Compound  Space group  Case  Functional  Remark  Result
wurtzite AlN  No. 186  Zn–Ge defect pair (Zn$_{\mathrm{Al}}$–Ge$_{\mathrm{Al}}$), charge -1, spin 1/2, about C1 symmetry, nucleus: Al with 4 N at 1.89 to 1.90 Å, 5.22 Å from the atom with the most spin  HSE06  this charge is never the stable one  ²⁷Al C$_Q$ 2.01 MHz; quadrupolar asymmetry parameter η$_Q$ 0.21; atomic spin population (Voronoi partitioning) 0.004 electrons; s-orbital spin population in the atom's PAW sphere 0.001 electrons; N$_p$↑ − N$_p$↓ in the atom's PAW sphere 0.001 electrons
α-Al$_2$O$_3$  No. 167  Zr–Cl defect pair (Zr$_{\mathrm{Al}}$–Cl$_{\mathrm{O}}$), charge +1, spin 1/2, about C1 symmetry, nucleus: Al with 5 O at 1.77 to 2.03 Å and 1 Cl at 2.13 Å, 4.09 Å from the atom with the most spin  HSE06  the sign means little, as η is near 1  ²⁷Al C$_Q$ -5.69 MHz; quadrupolar asymmetry parameter η$_Q$ 0.90